Calculated properties

With r2SCAN+rVV10, we obtain for a free-standing fluorite-type CeO₂ (Fm-3m) nanosheet with (110) faces and 8 cation layers (2 HCl(ads) per side per cell, cell area 42 Å²) (remark: not checked against measurements; sensitive to the arrangement of H) a size of the vacuum-level shift from one face to the other of 0.20 eV and an ionization energy shift with respect to the bare film (referenced to the bulk band edge, average of both faces) of 2.20 eV.
With r²SCAN, we obtain for the recoil ejection of Ge from the surface of Ge(111) with one chemisorbed hydrogen atom on every atop site (surface-normal outward recoil, Ge with 4 Ge-Ge bonds to the surface, 2.34 Å below the topmost atom, lateral cell 1.25 nm², 0 K) (remark: on a coarse k-mesh that may miss the band edges) a calculated Eg (slab, before recoil) of 1.52 eV.
Calculations on B-doped rutile TiO₂ (3 B on Ti sites and 1 on interstitial sites per 16 f.u.) (lowest in energy of the arrangements tried, relaxed to σij = 0, P1 space group, indexed on the ideal rutile cell with a ≤ b) with GGA-PBEsol (remark: the same calculation in r2SCAN+rVV10 missed its lab check; the rutile cell can't hold a distortion that may lower it; the cell is polar, so this may be a frozen ferroelectric's response; undoped rutile TiO2 comes out much too soft) yield a soft-mode frequency along the a axis of 57 1/cm, a soft TO mode frequency for E ∥ b of 57 1/cm, a soft-mode frequency ωs in the c direction of 143 1/cm, a relative contribution of the soft mode to the lattice dielectric constant along a of 0.47, a soft-mode fraction of the ionic dielectric tensor component ε_ion,bb of 0.49 and a soft-mode fraction of the ionic dielectric constant along c of 0.07.
With transition-state theory on HSE06-D3(BJ)//r2SCAN+rVV10 with a ωB97M-V cluster correction, we obtain for the reaction O-SiMe2Cl* + H2O → O-SiMe2(OH)* + HCl (co-reactant's ligand exchange; following O-H* + SiMe2Cl2 → O-SiMe2Cl* + HCl; the grafted Si is bonded to one O of the surface) on amorphous SiO₂ surface with 4.1 OH groups per square nanometer (in-plane supercell area of 1.45 nm²) (remark: r2SCAN+rVV10 missed its lab check on barriers; one patch of a glass that a learned potential made) a log10 of the gas-surface reaction rate per available site (s⁻¹) at a reactant partial pressure of 1 Torr and 100 °C of -7.1, a log10 of the gas-surface reaction rate per available site (s⁻¹) at a reactant partial pressure of 1 Torr and 200 °C of -5.4, a log10 of the gas-surface reaction rate per available site (s⁻¹) at a reactant partial pressure of 1 Torr and 300 °C of -4.4, a log10 of the gas-surface reaction rate per available site (s⁻¹) at a reactant partial pressure of 1 Torr and 400 °C of -3.6, a log10(k/s⁻¹) from the adsorbed state at 100 °C of -3.6 and a log10(k/s⁻¹) from the adsorbed state at 200 °C of -0.8.
Calculations on a Ga atom (bonded to 4 O; 3.26 Å from the defect) at an O vacancy (charge 0; the missing O was bonded to 2 In, 1 Ga and 1 Zn; nearest metals Zn at 1.7 Å, Ga at 1.7 Å, In at 2.4 Å, In at 2.4 Å and Ga at 3.3 Å) in amorphous oxide with a metal composition of In:Ga:Zn = 4:1:1 with HSE06 on r2SCAN geometries (remark: such values missed their lab check; a learned potential made the glass) yield a quadrupole interaction constant C_Q of the ⁷¹Ga nucleus of 16.9 MHz.
Calculations on the B–Al complex (BSi–AlSi) in 4H-silicon carbide in P6₃mc (most favourable atomic arrangement for each defect charge) with HSE (remark: it may have changed its form; not checked against measurements) yield a (0/-1) charge transition level above the VBM at -2% biaxial strain in the (001) plane of 0.315 eV.
With r²SCAN, we obtain for an O vacancy with 2 H atoms added near the interface between amorphous Al₂O₃ and β-Ga₂O₃(2̄01) (site 3.3 Å deep in the β-Ga₂O₃ layer from interface 1) (remark: one site in one model; one charge is only metastable; the passivant doesn't stay bonded at the defect; includes a wider rearrangement of the stack; its depth differs with its charge; the same calculation in HSE06 missed its lab check) a (+3/+2) charge transition level above the VBM of β-Ga₂O₃ of -1.07 eV.
With r²SCAN, we obtain for an O atom (bonded to 2 Ga and 1 Zn; 3.63 Å from the defect) at an O vacancy (charge 0; the missing O was bonded to 2 Ga and 1 Zn; nearest metals Ga at 1.5 Å, Ga at 1.7 Å, Zn at 2.6 Å, Zn at 3.2 Å and Ga at 3.6 Å) in non-crystalline Ga-Zn oxide of metal composition Ga:Zn = 2:1 (remark: such values missed their lab check; a learned potential made the glass) a ¹⁷O QCC (C_Q) of 5.74 MHz and an EFG tensor asymmetry of 0.15.
Calculations on a C atom (in C7H11NZr; bonded to 3 H and N; one of 2 alike) of the adsorbed product of the step O-H* + O-Zr(C5H5)(NMe2)2* → (O)2Zr(C5H5)(NMe2)* + HNMe2 (earlier: ZrCp(NMe2)3 binds at O-H and loses NMe2 as HNMe2) on hydroxylated monoclinic HfO2(-111), with 2.3 terminal OH and 2.3 bridging OH per nm² (coverage 0.76 per nm²) with r2SCAN on r2SCAN+rVV10 geometries (remark: the product may have lower forms) yield a Bader atomic charge q(C) in the electronic ground state of 0.30 e, a Bader charge on core-ionised C, counting the hole's positive charge of -0.79 e, a change in adsorbate Bader electron population from the ground state to the core-hole state (overestimates electron transfer) of 0.16 and a CLS_max − CLS_min for C 1s over like atoms (initial state) of 0.24 eV.
With r2SCAN+rVV10, we obtain for the ligand transfer O* + NbCl5 → O-NbCl4* + Cl*, which hands Cl to a top Al atom (originally bonded to 3 O) on bare amorphous Al₂O₃ surface (surface area of 1.11 nm² per cell) (remark: not checked against measurements; a ligand has nearly transferred in the adsorbed state; one patch of a glass that a learned potential made) a pre-reaction adsorption energy, negative for a bound state of -2.79 eV.
Calculations on the band of the antisymmetric Ge-H stretch of GeH3 bonded to Si (4 modes per cell) at the reacting site after the step Ge2H6(g) → GeH3* + GeH3* (at two neighbouring top atoms (bare Si and bare Si)) on otherwise H-covered Si(111) (1.2 nm² cell) with r2SCAN+rVV10 (remark: the product may have lower forms) yield a harmonic vibrational frequency (intensity-weighted average) of 2141 1/cm, a Morse estimate of the anharmonic vibrational wave number of 2064 1/cm and a harmonic wavenumber ν̃ of the deuterated analogue (D instead of H) of 1526 1/cm.
With r²SCAN, we obtain for Mn-for-Ti substitution at the (113) twin interface in TiSi₂ with the C54 structure (on the Ti site 2.0 Å from the boundary plane, 1 solute atom per 0.72 nm², a < b < c setting) (remark: not checked against measurements) a segregation energy from substitutional solution in the TiSi₂ bulk (negative when the solute is bound) of -0.16 eV.
With PBEsol ΔSCF on r2SCAN+rVV10 geometries, we obtain for an N atom (in C8H24N4Ta; bonded to 2 C and Ta, and to Ni of the surface) of reacted Ta(NMe2)5 (split into C8H24N4Ta (on Ni and Si) and C2H6N (on Ni and Si)) on bare NiSi(010), in the setting Pnma, whose b is the shortest axis (coverage 0.44 per nm²) (remark: its lab check passed, but had no case like this; the thin slab distorts; the surface is metastable, as it has a lower form; other products may be lower) a N 1s BE (vs. EF, one-point calibration to experiment) of 399.40 eV.
With RPBE//rev-vdW-DF2, we obtain for the elementary step SiHCl₃* → SiHCl₂* + Cl* on the Si-terminated (111) surface of CoSi₂ at a preadsorbed Si coverage of 16.1 nm⁻² (in-plane cell area 1.12 nm²) (remark: not checked against measurements) an energy change of the surface reaction, each species adsorbed on its own of -0.63 eV.
Calculations on S on O's site next to a vacancy of Ga in beta-Ga2O3 in C2/m (on the Ga site with 4 O neighbours at a mean 1.84 Å and the O site with 3 Ga neighbours at a mean 1.91 Å, net spin 1 μB at charge -2 and 0 μB at charge -3) with HISS + one-dimensional multiphonon theory with HSE06 coupling (remark: one charge is never the lowest (negative U); such values missed their lab check badly, and real capture can be far faster) yield an electron-capture cross section of the -2 charge state at room temperature, direct multiphonon process of 2.1e-20 cm².
With DD-RSH-CAM, we obtain for a Na-on-Al substitution (NaAl) in Al₇BN₈ in Cm (ordered-alloy cell, site 4b, N coordination number 4, mean interatomic distance to these N atoms 1.90 Å) (remark: a lower state may be missing) a photoluminescence linewidth at room temperature for recombination of a conduction-band electron with the defect in charge state -1 of 0.66 eV.
Calculations on H diffusion along the coincidence interface of Cu(111) with N-terminated WC-type TaN(0001) (matched at 4:3 surface cells, rotated by 30°, TaN strained by -0.6% and -0.6%) with GGA-PBEsol (remark: the same calculation in r2SCAN missed its lab check; an idealized interface) yield a ΔE for moving the solute from its most stable bulk Cu site to the segregation site (negative = downhill) of -0.42 eV.
With PBE0-D3(BJ)/SMD//B3LYP-D4 with 12 explicit outer waters, we obtain for the aqueous equilibrium [Ge(HPO4)(OH)3]⁻ + H3PO4 + H2O ⇌ [Ge(H2PO4)2(OH)3(H2O)]⁻ (ligand, in any protonation state: phosphate) (remark: not checked against measurements, and ωB97M-V/SMD's mean absolute error on binding constants is 2.5 log units) a log K value for the reaction at 25 °C of 3.2.
Calculations on a freestanding 0.78 nm (101̄0) film of tantalum disilicide in P6₂22 (atomic layers: 11, termination: Si on both faces, as-cut spacing to next Si layer: 0.66 Å) with r²SCAN yield a relaxed interlayer distance between layers 1 and 2 from the top of 0.452 Å, a relaxed interlayer distance between layers 2 and 3 from the top of 0.726 Å and a relaxed interlayer distance between layers 3 and 4 from the top of 0.709 Å.
Calculations on gaseous Sn(CH2tBu)Cl3 (name: trichloro(neopentyl)tin) with G0W0@ωB97X-D3(BJ)//ωB97X-D3(BJ) yield a binding energy of occupied level 1 counted down from the HOMO, degenerate levels counted once of 10.8 eV.
With HSE06 on r2SCAN geometries, we obtain for P_Ga substitutional defect at a 30° Shockley partial with Ga core in gallium arsenide in F4̄3m (Burgers vector 1/6⟨112⟩, line along ⟨110⟩, glide plane (111), core structure: glide set, with its core atoms paired along the line, one defect per 16.0 Å of line) (remark: not checked against measurements) a stable q (core site, EF − EV = Eg/2) of 2 e, an equilibrium charge state q in the bulk for EF = E_VBM + Eg/2 of 2 e, a +2/+1 charge-state transition energy in the bulk crystal, away from the dislocation, referenced to the bulk valence band edge of 0.74 eV and a +1/0 charge-state transition energy in the bulk crystal, away from the dislocation, referenced to the bulk valence band edge of 0.89 eV.
With LAK on r2SCAN geometries, we obtain for a Zn atom (neighbours O at 1.94, 1.97, 2.01 and 2.05 Å; nearest metal In at 2.96 Å; 4.78 Å from the defect) at an O vacancy with two H 2.4 and 2.7 Å away (charge +1; as H2; the missing O was bonded to 1 In, 1 Ga and 1 Zn; the metals nearest to the vacant site are Ga at 2.0 Å, Zn at 2.0 Å, In at 2.9 Å, Ga at 3.1 Å and Ga at 3.2 Å) in amorphous In-Ga-Zn oxide (In:Ga:Zn = 1:2:1) (remark: not checked against measurements; a learned potential made the glass; the isotropic part lacks core polarization; this form is never the stable one in HSE06) an isotropic HFCC of ⁶⁷Zn of 12.0 MHz, a ⁶⁷Zn hyperfine coupling Axx (smallest-magnitude principal value) of 11.2 MHz, an intermediate-magnitude principal component of the zinc-67 hyperfine interaction of 11.5 MHz and a largest-magnitude principal value of the ⁶⁷Zn hyperfine tensor of 13.2 MHz.
Calculations on an O atom (of a hydroxyl; neighbours Ga at 2.11 Å (which has 6 O), In at 2.27 Å (6 O), In at 2.57 Å (6 O); H at 0.974 Å; 0.97 Å from the defect) at interstitial H (charge +1; as a hydroxyl; nearest metals Ga at 2.4 Å, In at 2.6 Å, In at 2.7 Å, In at 2.8 Å and In at 3.1 Å) in non-crystalline In-Ga oxide of metal composition In:Ga = 3:1 with LAK ΔSCF on r2SCAN geometries (remark: a learned potential made the glass; without the cell's charged background, about 0.2 eV higher per unit of positive charge) yield an O 1s XPS binding energy shift vs. the mean over O atoms in the defect-free film of 1.28 eV.
Calculations on a Ti-on-Al substitution (TiAl) in rhombohedral lanthanum aluminate in R3̄c with r2SCAN with HSE06 band edges (remark: this method missed its lab check on levels) yield a zero-phonon line energy E_ZPL for capture of a hole by the defect with charge 0 of 4.32 eV, a Franck-Condon shift dFC for capture of a hole by a center of charge 0 of 1.04 eV, a mean phonon energy of the q → q + 1 hole-capture transition with q = 0 of 79 meV, a HR factor S, lower limit (h⁺ capture, charge state 0) of 13.1, a classical barrier ΔEb for non-radiative hole capture in the 0 charge state of 2.59 eV and a full width at half maximum of the emission band at room temperature for hole capture at charge 0 of 0.71 eV.